Simulation summary

NaTcO(PO4) [Pnma] was studied in r2SCAN meta-GGA, where its formation energy per atom equals -2.10 eV per atom.

Within r2SCAN meta-GGA, La3Yb3Sb4 [P4/nmm] is found to have a crystal density of 7.29 g/cm3, a cohesive energy (E<sub>coh</sub>) of 4.05 eV per atom and a density of states at the Fermi energy of 0.588 per eV per atom.

Within r2SCAN+rVV10, VKOF<sub>3</sub> [Amm2, No. 38] is found to have a crystal density of 3.04 g/cm3, a ΔE vs. competing phases of 48 meV per atom and a cohesive energy (E<sub>coh</sub>) of 4.97 eV per atom.

BeScSi [P-6m2, No. 187] was studied in r2SCAN meta-GGA, where its crystal density equals 3.01 g/cm3, its ΔE vs. competing phases equals -30 meV per atom, its cohesive energy (E<sub>coh</sub>) equals 4.79 eV per atom and its density of states at the Fermi energy equals 0.37 per eV per atom.